At the r²SCAN level, Ti2Nb2Mo3 (C2/m) shows a plasma frequency of 4.69 eV, a rms Fermi velocity of 3.80 ×10⁵ m/s, a resistivity times mean free path of 9.64 ×10⁻¹⁶ Ω m², a lowest plasma frequency of 4.22 eV, a highest plasma frequency of 5.15 eV and a resistivity times mean free path along best axis of 8.38 ×10⁻¹⁶ Ω m².
At the r²SCAN level, antiperovskite La3AlC shows a plasma frequency of 2.23 eV, a rms Fermi velocity of 3.03 ×10⁵ m/s and a resistivity times mean free path of 32.5 ×10⁻¹⁶ Ω m².
According to r²SCAN, SrPt2As2 (P21/c) has a plasma frequency of 2.94 eV, a rms Fermi velocity of 3.44 ×10⁵ m/s, a resistivity times mean free path of 22.1 ×10⁻¹⁶ Ω m², a lowest plasma frequency of 2.05 eV, a highest plasma frequency of 3.80 eV and a resistivity times mean free path along best axis of 13.9 ×10⁻¹⁶ Ω m².
At the r²SCAN level, ThV2Al20 (Fd-3m) shows a plasma frequency of 2.93 eV, a rms Fermi velocity of 3.85 ×10⁵ m/s and a resistivity times mean free path of 24.9 ×10⁻¹⁶ Ω m².
According to r²SCAN, SrAu2Zn4 (P42/mnm) has a plasma frequency of 5.39 eV, a rms Fermi velocity of 8.22 ×10⁵ m/s, a resistivity times mean free path of 14.8 ×10⁻¹⁶ Ω m², a lowest plasma frequency of 5.22 eV, a highest plasma frequency of 5.73 eV and a resistivity times mean free path along best axis of 14.1 ×10⁻¹⁶ Ω m².
According to r²SCAN, Sc2AgZn6 (P6/mmm) has a plasma frequency of 4.01 eV, a rms Fermi velocity of 4.46 ×10⁵ m/s, a resistivity times mean free path of 15.1 ×10⁻¹⁶ Ω m², a lowest plasma frequency of 3.39 eV, a highest plasma frequency of 5.03 eV and a resistivity times mean free path along best axis of 10.4 ×10⁻¹⁶ Ω m².
According to r²SCAN+rVV10, Sr2Y4Sb3N2 (I4/mmm) has a plasma frequency of 1.74 eV, a rms Fermi velocity of 3.51 ×10⁵ m/s, a resistivity times mean free path of 59.5 ×10⁻¹⁶ Ω m², a lowest plasma frequency of 0.25 eV, a highest plasma frequency of 2.13 eV and a resistivity times mean free path along best axis of 40.0 ×10⁻¹⁶ Ω m².
At the r²SCAN+rVV10 level, Ba2Pd2Bi3 (Cmcm) shows a plasma frequency of 2.23 eV, a rms Fermi velocity of 3.85 ×10⁵ m/s, a resistivity times mean free path of 41.5 ×10⁻¹⁶ Ω m², a lowest plasma frequency of 1.59 eV, a highest plasma frequency of 2.74 eV and a resistivity times mean free path along best axis of 28.1 ×10⁻¹⁶ Ω m².
According to r²SCAN, Mg3RhZn (Pmmn) has a plasma frequency of 5.45 eV, a rms Fermi velocity of 7.24 ×10⁵ m/s, a resistivity times mean free path of 12.8 ×10⁻¹⁶ Ω m², a lowest plasma frequency of 4.50 eV, a highest plasma frequency of 6.23 eV and a resistivity times mean free path along best axis of 9.74 ×10⁻¹⁶ Ω m².
According to r²SCAN, Sr2LaZn6 (P6/mmm) has a plasma frequency of 4.27 eV, a rms Fermi velocity of 4.70 ×10⁵ m/s, a resistivity times mean free path of 14.3 ×10⁻¹⁶ Ω m², a lowest plasma frequency of 3.97 eV, a highest plasma frequency of 4.82 eV and a resistivity times mean free path along best axis of 11.2 ×10⁻¹⁶ Ω m².
At the r²SCAN level, Y2CuB2 (Cmmm) shows a plasma frequency of 4.98 eV, a rms Fermi velocity of 4.96 ×10⁵ m/s, a resistivity times mean free path of 10.6 ×10⁻¹⁶ Ω m², a lowest plasma frequency of 3.95 eV, a highest plasma frequency of 6.18 eV and a resistivity times mean free path along best axis of 7.06 ×10⁻¹⁶ Ω m².
At the r²SCAN level, La2IrSn8 (P4/mmm) shows a plasma frequency of 3.29 eV, a rms Fermi velocity of 5.52 ×10⁵ m/s, a resistivity times mean free path of 27.3 ×10⁻¹⁶ Ω m², a lowest plasma frequency of 2.55 eV, a highest plasma frequency of 3.60 eV and a resistivity times mean free path along best axis of 23.9 ×10⁻¹⁶ Ω m².
According to r²SCAN, Sr2AgAl3 (Cm) has a plasma frequency of 3.48 eV, a rms Fermi velocity of 4.26 ×10⁵ m/s, a resistivity times mean free path of 20.0 ×10⁻¹⁶ Ω m², a lowest plasma frequency of 2.52 eV, a highest plasma frequency of 4.24 eV and a resistivity times mean free path along best axis of 13.9 ×10⁻¹⁶ Ω m².
According to r²SCAN, Pd14CuIn (Amm2) has a plasma frequency of 4.19 eV, a rms Fermi velocity of 3.08 ×10⁵ m/s, a resistivity times mean free path of 10.7 ×10⁻¹⁶ Ω m², a lowest plasma frequency of 3.31 eV, a highest plasma frequency of 4.77 eV and a resistivity times mean free path along best axis of 8.31 ×10⁻¹⁶ Ω m².
At the r²SCAN level, Zr3NiP2 (Pnma) shows a plasma frequency of 2.71 eV, a rms Fermi velocity of 2.95 ×10⁵ m/s, a resistivity times mean free path of 21.2 ×10⁻¹⁶ Ω m², a lowest plasma frequency of 1.84 eV, a highest plasma frequency of 3.43 eV and a resistivity times mean free path along best axis of 13.6 ×10⁻¹⁶ Ω m².
According to r²SCAN, ScZr2NiAu2Al3 (Amm2) has a plasma frequency of 2.78 eV, a rms Fermi velocity of 3.09 ×10⁵ m/s, a resistivity times mean free path of 21.5 ×10⁻¹⁶ Ω m², a lowest plasma frequency of 2.04 eV, a highest plasma frequency of 3.82 eV and a resistivity times mean free path along best axis of 11.9 ×10⁻¹⁶ Ω m².